Calculated properties

| Formula | Space group | Case | Theory | Remark | E<sub>form</sub> [eV per atom] |
|---|---|---|---|---|---|
| ZnMg<sub>3</sub>O<sub>4</sub> | I4/mmm | - | SevenNet-l3i5 (machine-learned potential) | - | -2.36 |
| Sc2LuAlO6 | R3 | - | GGA-PBE | - | -3.34 |
| PbCoTaO5 | C2/c | - | PBE+U | - | -2.25 |
| Cd3SSeTe | Cm | Cm order with 57% unlike pairs | r²SCAN+rVV10 | doubtful: it includes the strain energy of another functional's geometry | -0.66 |
| AsTe | P6<sub>3</sub>/mmc | optimized from the NiAs prototype | r²SCAN+D3(BJ) | - | 0.24 |
| HfBaN<sub>2</sub> | R3m | - | GGA-PBE | doubtful: it includes the strain energy of another functional's geometry | -1.03 |
| Au<sub>3</sub>InSe<sub>2</sub> | Pmma | - | r²SCAN+D3(BJ) | doubtful: it includes the strain energy of another functional's geometry | 0.04 |
| Cs<sub>2</sub>GeF<sub>6</sub> | Fm-3m | - | PBE+D3 | - | -2.93 |